Computed values

According to rev-vdW-DF2, a sheet of hexagonal CdH2O2 (1 layer) has an electron band mass of 0.44 mₑ.
According to BLYP, rhombohedral Ti2PtNiGe2 (titanium platinum nickel germanide) (space group R3m) has an electron band mass of 2.65 mₑ.
At the PBE+D3(BJ) level, a sheet of AlGaCl6 (space group C2) (1 layer) (remark: doubtful) shows an electron band mass of 1.35 mₑ.
According to LDA, orthorhombic ordered CdS0.25Te0.5Se0.25 (space group Pmm2) has an electron band mass of 0.05 mₑ.
According to GGA-PBEsol, triclinic Zn12SeSTe10 (space group P1) has an electron band mass of 0.09 mₑ.
At the PBE+D3(BJ) level, a sheet of PbFCl-type SrFI (1 layer) shows an electron band mass of 0.38 mₑ.
According to GGA-PBEsol, tetragonal RbK2TaO8 (rubidium potassium tantalum oxide) (space group I-4) has an electron band mass of 1.47 mₑ.
At the GLLB-SC level, cubic ordered Mg0.75Zn0.25Te (space group P-43m) (remark: doubtful) shows an electron band mass of 0.24 mₑ.
According to GGA-PBEsol, K2BiAsSnS6 (space group P3) (remark: doubtful) has an electron band mass of 0.68 mₑ.
According to LDA, a sheet of monoclinic Mo3S4Se2 (space group Cm) (1 layer) has an electron band mass of 0.53 mₑ.
At the PBE+rVV10L level, La2Y2ScAl3O12 (space group P-4) shows an electron band mass of 0.72 mₑ.
At the GGA-PBEsol level, monoclinic ScYSi2O7 (space group C2) shows an electron band mass of 1.84 mₑ.
At the GGA-PBE level, tetragonal RbK2AuO (rubidium potassium gold oxide) (space group P4/mmm) (remark: doubtful: the gap is so narrow that the bands may be inverted) shows an electron band mass of 0.35 mₑ.
According to GGA-PBEsol, Cd2MgSeTe2 (space group P3m1) has an electron band mass of 0.09 mₑ.
According to RPBE, MgZnSnSiO6 (space group R3) has an electron band mass of 0.30 mₑ.
At the GGA-PBE level, monoclinic ordered In0.8Al0.2P0.4As0.6 (space group C2) shows an electron band mass of 0.05 mₑ.